Calculated properties

Compound	Symmetry	System	Functional	Mobility of holes computed using the full matrix elements [cm2/V·s]
Mg2Al2Se3S2	P-3m1	-	full matrix elements in PBEsol, on HSE06's bands	25
beryllium tin phosphide BeSnP2	I-42d, no. 122	-	full matrix elements in PBEsol, on HSE06's bands	430
osarsite (OsAsS)	P21/c, no. 14	-	full matrix elements in PBEsol, on HSE06's bands	38
magnesium vanadium nitride Mg2VN3	Cmc21, no. 36	-	full matrix elements in PBEsol, on HSE06's bands	22
ReAlGe	P4/nmm	carriers: holes	full matrix elements in PBEsol, on HSE06's bands	300
Mg2Al2Se4S	P3m1, no. 156	carriers: holes	full matrix elements in PBEsol, on HSE06's bands	24
zinc-blende BeS	-	-	full matrix elements in PBEsol, on HSE06's bands	140
potassium silver phosphide K3Ag3P2	R-3m, no. 166	-	full matrix elements in PBEsol, on HSE06's bands	28